When triclinic C11H11ClN2Sn (#2) is calculated with r²SCAN+rVV10, the average Bader volume of N is 12.9 Å3, the average Bader volume of H is 6.6 Å3, the average Bader volume of Sn is 28.3 Å3, the average Bader volume of C is 9.9 Å3 and the average Bader volume of Cl is 36.0 Å3.

When monoclinic C6H6ClN3O2 (#7) is calculated with r²SCAN+rVV10, the average Bader volume of C is 7.3 Å3, the average Bader volume of H is 4.8 Å3, the average Bader volume of O is 15.3 Å3, the average Bader volume of N is 15.1 Å3 and the average Bader volume of Cl is 29.8 Å3.

When rhombohedral Zr2Mo3Mn (#166) is calculated with r2SCAN meta-GGA, the average Bader volume of Zr is 15.1 Å3, the average Bader volume of Mo is 20.2 Å3 and the average Bader volume of Mn is 15.5 Å3.

When Al2Sn(BO3)2F2 (I41/amd) is calculated with r2SCAN meta-GGA, the average Bader volume of Al is 3.1 Å3, the average Bader volume of Sn is 29.6 Å3, the average Bader volume of B is 1.6 Å3, the average Bader volume of O is 14.5 Å3 and the average Bader volume of F is 14.4 Å3.